N12 run on ordered CdS0.4Te0.6 [No. 44] finished: electron band mass = 0.07 m_0
DFT (PBEsol) run on SrLa2Te2F4 [No. 139] finished: electron band mass = 0.45 m_0
rVV10 run on Y3BiS4Se2 [No. 6] finished: electron band mass = 0.67 m_0
r²SCAN+D3(BJ) run on CsAgSi2 [No. 131] finished: electron band mass = 0.25 m_0
DFT (r2SCAN) run on MgBeSnPbP2As2 [No. 1] (remark: doubtful) finished: electron band mass = 0.18 m_0
PBEsol+D3(BJ) run on Al4N3P [Cm] (remark: doubtful: the gap is so narrow that the bands may be inverted) finished: electron band mass = 0.26 m_0
DFT (PBEsol) run on Na3InI6 [No. 148] finished: electron band mass = 0.45 m_0
GLLB-SC run on MgZnO2 [R3m], -2% biaxial strain in the (0001) plane finished: electron band mass = 0.34 m_0
DFT (r2SCAN) run on MgLi2SnS4 [No. 121] finished: electron band mass = 0.37 m_0
DFT (PBEsol) run on half-Heusler LiCaP [No. 216] finished: electron band mass = 0.62 m_0
DFT (LDA) run on In5AlP4As2 [No. 156] (remark: doubtful: the gap is so narrow that the bands may be inverted) finished: electron band mass = 0.03 m_0
DFT (r2SCAN) run on CuGaS2 [P63/mmc] finished: electron band mass = 0.30 m_0 [measured: CuGaS2 (I-42d): electron mass 0.13 m_e (phase-shift-difference)]
rMS-RPBEl run on Sr4SSe3 [Pmmm] (remark: doubtful) finished: electron band mass = 0.41 m_0
DFT (LDA) run on Mg2Cd2Se3S [No. 25] finished: electron band mass = 0.23 m_0
DFT (r2SCAN) run on Bi3SbO2S4 [No. 8] finished: electron band mass = 0.43 m_0
DFT (r2SCAN) run on Na2CaZnF6 [No. 225] finished: electron band mass = 0.57 m_0